Computed values

r2SCAN on r2SCAN+rVV10 geometries gives a C atom (in C5O5W; bonded to O and W; one of 3 alike) of the adsorbed product of the step W(CO)6 → W(CO)5* + CO* on bare Ir(111) (coverage 0.98 per nm²) (remark: the product may have lower forms) a Q_Bader of C (ground state) of 0.88 e, a final-state Bader charge of C, including the core-hole charge of 0.23 e, a Bader electron gain ΔN of the adsorbate in response to core ionization (overestimates the transferred charge) of 0.91 and a highest minus lowest initial-state C 1s core-level shift (CLS) among like atoms of 0.12 eV. r2SCAN+rVV10 gives the etch step (*Ge)(*Si)SiF2 + H(g) → (*Ge)SiHF2 + *Si• (H• breaking the Si-Si back bond; once the site has reacted with 1 F2) on fluorine-passivated Si0.5Ge0.5(100)-2×1 surface with a single F bonded to every dimer atom (at a site with one Si that starts bonded to F at 1.59, F at 1.59, Si at 2.34 and Ge at 2.38 Å, whose 2.34 Å bond breaks, 1.22 nm² cell) (remark: one random arrangement of the alloy) a final-state length of the newly formed Si–H bond of 1.46 angstrom. r2SCAN on PBEsol geometries gives randomly placed Ta atoms on W sites in WC [P-6m2] (11.8 per 100 lattice sites, or 24% of the W sites) a density of states at the Fermi level of 0.34 states/(eV atom). transition-state theory on r2SCAN+rVV10 predicts that one He atom in non-crystalline CaMgSi2O6 (at one cell's bottleneck, in a ring of 1 Ca, 2 Mg, 3 Si and 6 O atoms, centred 1.65 Å from the nearest atom of the undisturbed glass, closest contact He to Ca 2.12 Å) (remark: not checked against measurements; a learned potential made the glass; bonds of the glass change; uncertain by an order of magnitude or more; a real film may be far more permeable) has a log10 P at 25 °C for that cell (dilute-gas permeability P in mol/(m·s·Pa)) of -28.1, a log10 P at 200 °C for that cell (dilute-gas permeability P in mol/(m·s·Pa)) of -22.6, a log10 P at 400 °C for that cell (dilute-gas permeability P in mol/(m·s·Pa)) of -19.9 and a log10 P at 900 °C for that cell (dilute-gas permeability P in mol/(m·s·Pa)) of -17.1. DFT (r2SCAN) predicts that Cl on O's site in monoclinic ZrO2 [P21/c] (charge +3, on the O site with 3 Zr at 2.05 to 2.16 Å) (remark: such values missed their lab check; metastable, as the same atoms form a lower defect) has an O 1s XPS binding energy shift from the pristine host (initial-state approximation, one atom 2.1 Å away from the defect center) of 2.58 eV, an O 1s XPS binding energy shift from the pristine host (initial-state approximation, one atom 2.3 Å away from the defect center) of 1.44 eV, an initial-state O 1s BE shift vs. the perfect crystal (avg. of 2 atoms, 2.7 Å from defect center) of 0.83 eV, an O 1s XPS binding energy shift from the pristine host (initial-state approximation, one atom 2.8 Å away from the defect center) of 0.55 eV, an oxygen 1s initial-state core-level shift (CLS) in binding energy with respect to the pristine crystal, for the one atom with the lower value among 2 inequivalent types 2.9 Å from the center of the defect of 0.55 eV and an O 1s BE shift vs. defect-free bulk in the initial-state approximation (single atom 2.9 Å from the defect centre, higher-valued of 2 environments at this distance) of 0.65 eV. B3LYP-D4/C-PCM predicts that the fifth transition state in the aqueous cleavage of the Si-N bond of SiF3-NHSi(NH2)3 (a cluster model of silicon nitride) by HF with H3O⁺ (3 further explicit waters, etchant at 1 mol/L, its parts already together, associative path; at this point: Si-N breaks) has a Si-N bond distance (bond to the leaving group) of 2.511 angstrom and an imag. freq. (abs. value) of 55 cm^-1. DFT (r2SCAN) gives elemental ruthenium [Fm-3m, no. 225] (shear plane (001), shear direction [100], remaining stresses zero) (remark: past the first instability in r2SCAN) a relative change in shear-plane spacing at 7% shear strain of 0.8 %, a relative change in shear-plane spacing at 10.5% shear strain of 1.8 %, a relative change in shear-plane spacing at 14% shear strain of 3.0 %, a relative change in shear-plane spacing at 17.5% shear strain of 4.4 %, a relative change in shear-plane spacing at 21% shear strain of 6.1 % and a relative change in shear-plane spacing at 21.9% shear strain of 6.6 %. ωB97M-V/C-PCM//B3LYP-D4 gives the aqueous cleavage of the Si-H bond of Si(SiH3)3-H (a cluster model of silicon) by water (4 further explicit waters, in pure water, associative path) (remark: this method missed its lab check) a Gibbs energy of activation at 25 °C taken as the largest increase from the reactants or any preceding minimum of 141.4 kJ mol⁻¹ and a log10(k_Eyring/s⁻¹) per bond at 25 °C in pure water of -12.0. DFT (r2SCAN) predicts that diffusion of the Si vacancy along the coincidence interface of tetragonal MoSi2(110) with N-terminated WC-type TaN(0001) (4:9 surface unit cells, twist angle 0.1°, in-plane strain in TaN of 2.8% and 2.5%) (remark: this method missed its lab check; an idealized interface) has a defect segregation energy, E_seg, from the MoSi2 bulk to the boundary (negative for attraction) of -1.13 eV. LAK on r2SCAN geometries predicts that an O atom (bonded to 1 Ga and 3 Zn; 2.57 Å from the defect) at an O vacancy with one H 2.5 Å away (charge -1; as H on metal; the missing O was bonded to 1 Ga and 3 Zn; the metals nearest to the vacant site are Ga at 1.6 Å, Zn at 1.6 Å, Zn at 1.7 Å, Zn at 2.5 Å and Ga at 3.2 Å) in amorphous Ga-Zn oxide (Ga:Zn = 1:5) (remark: such values missed their lab check; a learned potential made the glass; metals trap two of the electrons, and in HSE06 such forms are almost never as stable as charge +1) has a C_Q(¹⁷O) of 4.23 MHz. DFT-PBEsol gives grain boundary diffusion of Ca along the Σ5 (310)[001] symmetric tilt grain boundary in fcc Rh (remark: the same calculation in r2SCAN missed its lab check) a diffusion activation energy along [001], including any defect formation of 3.02 eV, a diffusion activation energy along [1-30], including any defect formation of 3.39 eV, a minimum activation energy over directions, referenced to bulk diffusion of -0.49 eV and a Q_gb − Q_v + E_seg (minimum over directions, E_seg < 0 for segregation) of -2.29 eV. ωB97X-D3(BJ) gives the gas-phase ligand metathesis Rh(hfac)(CO)2 + AlCl3 → RhCl(CO)2 + Al(hfac)Cl2 (hfac: hexafluoroacetylacetonate) a r_Rh–Cl (new bond in product 1) of 2.24 angstrom, a Mayer bond order of the new Rh-Cl bond in the first product of 0.84, a Rh Hirshfeld charge (first product) of 0.27 e, an Al-O distance (new bond, second product) of 1.83 angstrom, a Mayer bond order between the newly bonded Al and O atoms in the second product of 1.45 and an Al Hirshfeld charge (product 2) of 0.49 e. RPBE predicts that Pd segregated at the Σ9 (114)[1-10] symmetric tilt grain boundary in fcc Cu (solute concentration at the boundary of 1 atom/1.08 nm²) (remark: only its sign in r2SCAN was checked against measurements) has a Rice-Wang embrittlement energy per solute atom, signed negative for embrittlers and positive for cohesion enhancers, solute at its lowest-energy site on either fracture surface of 0.07 eV. TASK gives oxygen interstitial near the interface between monoclinic HfO2(001) and amorphous SiO2 (5.1 Å into the monoclinic HfO2 from interface 2, bonded to 3 Hf + 1 O at charge +2, bonded to 3 Hf at charge -2) (remark: one site in one model; a metastable level in HSE06; not converged with the cell's size; the same calculation in HSE06 missed its lab check) an ε(+2/+1) − E_VBM (monoclinic HfO2) of 0.25 eV. PBEsol ΔSCF on r2SCAN geometries gives As on Si's site next to F on C's site in 4H-SiC [P63mc] (4H polytype, charge +2, on the C site with 4 Si at 1.89 Å and the Si site with 4 C at 1.89 to 1.90 Å, atom: F with 2 Si at 1.83 to 1.84 Å, part of the defect) (remark: such values missed their lab check, which had only other elements) a F 1s core-level binding energy shift relative to substitutional F on the C site in charge state +1 of 0.33 eV. r2SCAN+SOC gives Ca2 Cd1 Pt2 [Immm, no. 71] (remark: not checked against measurements) an a-axis Drude plasma energy squared of 29.8 eV², a (ħω_p,b)² of 20.2 eV² and a squared Drude plasma frequency (ħω_p)² along c of 16.3 eV². DFT (r2SCAN) predicts that an O atom (bonded to 3 Ga; 3.25 Å from the defect) at an O vacancy (charge +2; the missing O was bonded to 3 Ga; nearest metals Ga at 1.6 Å, Ga at 2.5 Å, Ga at 2.7 Å, Ga at 3.2 Å and Ga at 3.3 Å) in amorphous Ga2O3 (a-Ga2O3) (remark: such values missed their lab check; a learned potential made the glass) has a C_Q(¹⁷O) of 5.29 MHz and an EFG tensor asymmetry of 0.35. HSE06+D3(BJ) predicts that an S vacancy with added F near the interface of h-BN on monolayer MoS2 (d = 1.5 Å from interface 1 into ML MoS2) (remark: one site in one model; the defect moves or rebonds away from this site; includes a wider rearrangement of the stack; not checked against measurements) has an E_b(F) at constant q = +1 (vs. free F atom, E_b > 0 means bound) of 5.43 eV, an E_b(F) at constant q = 0 (vs. free F atom, E_b > 0 means bound) of 4.31 eV, an energy to remove the bound F as a free atom, with E_F at the VBM of monolayer MoS2 of 5.43 eV and a F binding energy vs. the free atom, positive when bound, E_F at the 1L-MoS2 mid-gap of 4.44 eV. r2SCAN-D4//ωB97X-D3(BJ) gives gaseous CoCp(vtms) (name: (cyclopentadienyl)(vinyltrimethylsilane)cobalt) (remark: not checked against measurements) an IE_v of 7.09 eV, a VEA of 0.55 eV, an AEA of 1.07 eV and a negative-ion vertical detachment energy of 1.11 eV. transition-state theory with Eckart tunneling on ωB97M-V//ωB97X-D3(BJ) predicts that the formation of Ir(NH2)2Cl3 from IrCl3 and N2H4 by gas-phase oxidative addition (remark: this method missed its lab check on rates; needs a change of spin, so may be far slower; overstated, as the saddle lies below the reactants; may be far slower at low pressure; strong spin-orbit coupling is left out) has a common logarithm of the high-pressure-limit reaction probability per collision at 100 °C on the triplet potential energy surface of -1.7, a common logarithm of the high-pressure-limit reaction probability per collision at 200 °C on the triplet potential energy surface of -2.5, a common logarithm of the high-pressure-limit reaction probability per collision at 300 °C on the triplet potential energy surface of -3.1 and a common logarithm of the high-pressure-limit reaction probability per collision at 400 °C on the triplet potential energy surface of -3.4. r2SCAN+rVV10//rev-vdW-DF2 predicts that the SiHCl3* → SiHCl2* + Cl* step on Si-terminated Mo3Si(110) at a PF3 precoverage of 3.7 nm⁻² (supercell area of 1.35 nm²) (remark: the same calculation in rev-vdW-DF2 missed its lab check on clean surfaces' barriers; a lower path, on which other bonds change too, may exist; any barrier to entering the layer is left out) has an apparent activation energy relative to the gas-phase reactant of 0.15 eV. r2SCAN+rVV10 predicts that the reaction Si2H6(g) → Si2H5* + H* (dissociative adsorption) at neighbouring atoms of two dimers in one row (bare Ge and bare Ge) on 2×1 reconstruction of the clean Ge(001) surface (2.56 nm² supercell) (remark: this method missed its lab check on barriers) has an energy barrier measured from the adsorbed state of 0.45 eV, an apparent activation energy (TS relative to the separated reactants) of -0.10 eV, a reverse barrier height E_b,rev of 1.39 eV and an overall activation energy, largest rise from any state to a later one of 0.45 eV. hybrid DFT (HSE06) gives Ta on Hf's site in free-standing monolayer 1T-HfS2 (remark: depends on the cell's size; a charge is only barely stable; such values missed their lab check) an acceptor ionization energy (0/-) of 2.05 eV, a (0/-) defect level below the bottom of the conduction band of 0.13 eV and a CTL (0/-1) w.r.t. vacuum of -5.01 eV. DFT (r2SCAN) gives Mo replacing Al in corundum (aluminium oxide) (total magnetic moment 3 μB for q = 0 and 2 μB for q = -1) (remark: the carrier changes its orbital on the way; such barriers missed their lab check, and real ones can be far lower) an electron capture barrier from Marcus theory (initial charge state 0) of 0.00 eV.